DFT-r2SCAN run on CsSc(SO4)2 (space group P-3m1, #164) finished: energy offset between the first and second valence bands = 0.00 eV
DFT-r2SCAN run on Sr4Al6O12Te sodalite finished: energy offset between the first and second valence bands = 0.00 eV
r²SCAN+rVV10 run on CsPtHCl6 (space group P1, #1) finished: energy offset between the first and second valence bands = 0.30 eV
r²SCAN+rVV10 run on ThSe2 (space group Pnma, #62) finished: energy offset between the first and second valence bands = 0.04 eV
r²SCAN+rVV10 run on C8H5BrN4 (space group P21/c, #14) finished: energy offset between the first and second valence bands = 0.00 eV
r²SCAN+rVV10 run on CuAlBr4 (space group P-42c, #112) finished: energy offset between the first and second valence bands = 0.02 eV
r²SCAN+rVV10 run on BaAg2SnTeSe3 (space group P1) finished: energy offset between the first and second valence bands = 1.57 eV
r²SCAN+rVV10 run on SrLaAgTe2Se (space group Cmcm, #63) finished: energy offset between the first and second valence bands = 0.03 eV
DFT-r2SCAN run on Hf(SeO3)2 (space group P21/c, #14) finished: energy offset between the first and second valence bands = 0.02 eV
r²SCAN+rVV10 run on LiCaBi (space group P-62m) finished: energy offset between the first and second valence bands = 0.00 eV
DFT-r2SCAN run on Mg2ZnP2 (space group P3m1) finished: energy offset between the first and second valence bands = 0.01 eV
DFT-r2SCAN run on La2NSeF (space group C2/m, #12) finished: energy offset between the first and second valence bands = 0.28 eV
DFT-r2SCAN run on ZnSb2O6 (space group P42/mnm) finished: energy offset between the first and second valence bands = 0.00 eV
r²SCAN+rVV10 run on CsLaMgI6 (space group P312, #149) finished: energy offset between the first and second valence bands = 0.00 eV
DFT-r2SCAN run on NaCN2H (space group Pbcm, #57) finished: energy offset between the first and second valence bands = 0.00 eV
r²SCAN+rVV10 run on K2TiP2 (space group Ibam, #72) finished: energy offset between the first and second valence bands = 0.79 eV
DFT-r2SCAN run on La3Sb5O12 (space group I-43m) finished: energy offset between the first and second valence bands = 0.00 eV
r²SCAN+rVV10 run on SrZnPBr (space group R-3m, #166) finished: energy offset between the first and second valence bands = 0.00 eV
DFT-r2SCAN run on orthorhombic Cu8GeS6 finished: energy offset between the first and second valence bands = 0.10 eV
DFT-r2SCAN run on Ba2Hf3O8 (space group C2/m, #12) finished: energy offset between the first and second valence bands = 0.01 eV
DFT-r2SCAN run on CsTl2YF6 (space group R-3) finished: energy offset between the first and second valence bands = 0.24 eV
r²SCAN+rVV10 run on FrLuSe2 (space group R-3m, #166) finished: energy offset between the first and second valence bands = 0.00 eV
r²SCAN+rVV10 run on K3LiCe3S8 (space group R-3m) finished: energy offset between the first and second valence bands = 0.05 eV
r²SCAN+rVV10 run on C7H9LiO9S (space group P-1, #2) finished: energy offset between the first and second valence bands = 0.80 eV